{"compound": "Ti2Be3Zn", "space_group": "P63/mmc", "method": "DFT (r2SCAN)", "computed energy band gap [eV]": 0.00}